Simulation summary

1. amorphous In-Ga-O with In:Ga = 1:5, O atom (bonded to 3 Ga; 3.74 Å from the defect) at interstitial H (charge -1; as a hydroxyl; nearest metals Ga at 2.6 Å, Ga at 2.6 Å, In at 2.8 Å, Ga at 3.1 Å and Ga at 3.1 Å): HSE06 on r2SCAN geometries (remark: such values missed their lab check; a learned potential made the glass; metals trap two of the electrons, and in HSE06 such forms are almost never as stable as charge +1) quadrupole coupling C_Q of ¹⁷O 3.80 MHz
2. a-InGaZnO (In:Ga:Zn = 2:1:1), Ga atom (neighbours O at 1.82, 1.83, 1.85 and 1.98 Å; nearest metal In at 3.09 Å; 2.33 Å from the defect) at interstitial H (charge +1; as a hydroxyl; nearest metals Ga at 2.3 Å, Zn at 2.5 Å, In at 2.7 Å, Ga at 2.7 Å and Zn at 2.8 Å): r2SCAN ΔSCF (remark: not checked against measurements; a learned potential made the glass; without the cell's charged background, about 0.2 eV higher per unit of positive charge) core-level Ga 2p binding-energy shift (relative to its element's mean in the defect-free film) 0.33 eV
3. SiO2 on Si(110), Si atom (bonded to 3 O at 1.62 to 1.64 Å and 1 Si at 2.41 Å; 1.2 Å from the defect's centre; 2.6 Å into the amorphous SiO2 from the interface) at an O vacancy (charge 0; 3.4 Å into the amorphous SiO2 from the interface) in a stack: r2SCAN ΔSCF on HSE06 geometries (remark: atoms' shifts narrowly missed their lab check; one small model of the interface; the frozen core made Si's shifts 12% too large in test molecules; includes this model's interface dipole) core-level Si 2p binding-energy shift (relative to the mean line inside the Si without the defect) 3.15 eV
4. zincite (ZnO), Zn-site Co (Co_Zn), charge 0, spin 3/2, about C3v symmetry, nucleus: Co with 4 O at 1.97 to 1.99 Å, part of the defect and with the most spin: DD-PBE0 on HSE06 geometries (remark: not checked against measurements) quadrupole coupling eQVzz/h of ⁵⁹Co -4.58 MHz
5. NbSi₂ (niobium silicide) (P6₂22, no. 180), migration of a lattice Si atom into a neighboring V_Si site, jump vector (0.32, 0.16, 0.33) in fractional coordinates, jump length 2.56 Å: PBEsol (remark: not checked against measurements) energy barrier 0.84 eV
6. ceria (CeO₂) (Fm-3m, no. 225), Ce-site Y (Y_Ce): G0W0 from r2SCAN + r2SCAN relaxation energies (remark: r2SCAN misplaces the host's 4f levels; less sure for a partly filled d or f shell; the host's gap may be too narrow; the carriers probably lie mostly on the host's atoms; not converged with the cell's size; not checked against measurements) transition level above valence band (+2/+1) 0.50 eV
7. TaN(100) (cubic, clean, distorted), N atom (bonded to 2 H, and to 2 Ta of the surface) of intact adsorbed NH2, areal coverage of 0.65 per square nanometer: RPBE ΔSCF on r2SCAN+rVV10 geometries (remark: its lab check passed, but had no case like this; the thin slab distorts; the surface is metastable, as it has a lower form; the slab is probably too thin, so it may be 0.4 eV off) core-level N 1s binding energy (from the Fermi level, calibrated to one measured line) 398.59 eV, core-level N 1s binding-energy shift (relative to the substrate's own line) 0.14 eV
8. diffusion of the interstitial H along the Σ19 (331)[1-10] symmetric tilt grain boundary in diamond-cubic Si, charge state q = 0: r2SCAN (remark: not checked against measurements) segregation energy from the same defect in bulk Si (negative if bound) -0.44 eV
9. F adsorption on bare β-Mo₂N(001), surface concentration 0.69E14 cm-2: r2SCAN+rVV10 (remark: the surface is metastable, as it has a lower form; a bond of the surface opens) deformation energy of the surface 0.16 eV, interaction energy of the deformed adsorbate and surface -5.46 eV, nonlocal dispersion term of the adsorption energy -0.04 eV, zero-point energy change on adsorption 0.05 eV, highest harmonic wavenumber of the adsorbate 569 cm-1
10. tetragonal Hf₀.₅Zr₀.₅O₂:Ge (P42/nmc, Ge at 6.25% of cations), on a (111) polar-phase template at +2% epitaxial strain, in its own energetically favored orientation, one Hf₁₅Zr₁₅Ge₂O₆₄ quasirandom configuration: r2SCAN+rVV10 (remark: the tetragonal cell is distorted, and is tetragonal only on average) effective coordination number of O 3.0, mean bond length of O 2.095 Å
11. the reaction NH* + O* → OH* + N* on W(110): RPBE//rev-vdW-DF2 (remark: not checked against measurements) reaction energy (each species adsorbed separately) 1.06 eV
12. polar Pca2₁ Hf₀.₅Zr₀.₅O₂ containing La on 6.25% of cation sites together with compensating O-site vacancies on 1.56% of O sites, biaxially strained (0%) (001) film, single Hf₁₅Zr₁₅La₂O₆₃ SQS, coherent polarization reversal through the tetragonal structure: PBEsol (remark: the same calculation in r2SCAN+rVV10 missed its lab check; the tetragonal structure is distorted; real films switch at far lower fields) intrinsic coercive field from the path's steepest slope (forward) 10.5 MV/cm, intrinsic coercive field from the path's steepest slope (backward) 7.8 MV/cm